First-principles data

Cu(cyclo[CH2CH2CHCHCH2CHCHCH])(hfac) adsorbed on Al/Cu-terminated θ-CuAl2(101) (hfac: hexafluoroacetylacetonate) was studied in rev-vdW-DF2 (remark: a bond is so stretched that an adsorbate may be little more than its pieces), where its q_ads (Bader) equals -2.72 e, its ΔΦ upon adsorption (1 adsorbate per 1.88 nm²) equals -0.08 eV and its top harmonic vibrational frequency of the adsorbed species equals 3092 cm^-1.
Within rev-vdW-DF2, adsorbed CHCCHCCHO on Rh(100) is found to have a q_ads (Bader) of -0.96 e, a ΔΦ upon adsorption (1 adsorbate per 1.16 nm²) of -0.45 eV and a top harmonic vibrational frequency of the adsorbed species of 2981 cm^-1.
Within rev-vdW-DF2, Ir(cyclo[C(CH2)CHCHCHCH])* on Ir(100) (remark: an adsorbate's ring lies on the surface, and has nearly left its metal) is found to have a q_ads (Bader) of -0.18 e, a ΔΦ upon adsorption (1 adsorbate per 1.19 nm²) of -1.10 eV and a top harmonic vibrational frequency of the adsorbed species of 3105 cm^-1.
Within rev-vdW-DF2, Ti(CH3C(CH3)O) adsorbed on Si/Ti-terminated C54-TiSi2(131) (axes a < b < c) is found to have a q_ads (Bader) of 0.36 e, a ΔΦ upon adsorption (1 adsorbate per 1.11 nm²) of -0.40 eV and a top harmonic vibrational frequency of the adsorbed species of 3011 cm^-1.
SiH2I adsorbed on Si-terminated Mo3Si(110) precovered with 14.8 F per nm² (1.35 nm² cell) was studied in rev-vdW-DF2 (remark: the surface itself rearranges; the layer rearranges into a lower form than its reference; the layer has a lower arrangement that the search missed; may include a further rebuilding of the surface), where its q_ads (Bader) equals 0.01 e, its work function shift upon adsorption equals -0.37 eV and its top harmonic vibrational frequency of the adsorbed species equals 2162 cm^-1.
RuCl4 adsorbed on Al-terminated RuAl(100) precovered with 14.9 Al per nm² (1.07 nm² cell) was studied in rev-vdW-DF2 (remark: an adsorbed state may be short-lived; the layer is metastable), where its q_ads (Bader) equals -2.99 e, its work function shift upon adsorption equals 0.43 eV and its top harmonic vibrational frequency of the adsorbed species equals 295 cm^-1.
O2/Ru(0001) precovered with hfac at a density of 1.3 nm⁻² (1.59 nm² cell, hfac: hexafluoroacetylacetonate) was studied in rev-vdW-DF2 (remark: an adsorbed state may be short-lived; it may split as it lands), where its q_ads (Bader) equals -0.87 e, its work function shift upon adsorption equals 0.08 eV and its top harmonic vibrational frequency of the adsorbed species equals 557 cm^-1.
AlCl3 adsorbed on Al/Sc-terminated Al3Sc(111) precovered with 2.5 (MeCp) per nm² (2.03 nm² cell) was studied in rev-vdW-DF2 (remark: the surface itself rearranges; the layer rearranges into a higher form than its reference, and a lower one may exist; an adsorbed state may be short-lived; it may split as it lands; may include a further rebuilding of the surface), where its q_ads (Bader) equals -0.94 e, its work function shift upon adsorption equals 0.34 eV and its top harmonic vibrational frequency of the adsorbed species equals 449 cm^-1.
AlH(CH3)2 on Br-precovered (7.3 nm⁻²) Al-terminated γ-TiAl(110) (1.37 nm² surface supercell) was studied in rev-vdW-DF2 (remark: the surface itself rearranges; the layer has a lower arrangement that the search missed; may include a further rebuilding of the surface), where its q_ads (Bader) equals -0.04 e, its work function shift upon adsorption equals -0.20 eV and its top harmonic vibrational frequency of the adsorbed species equals 3028 cm^-1.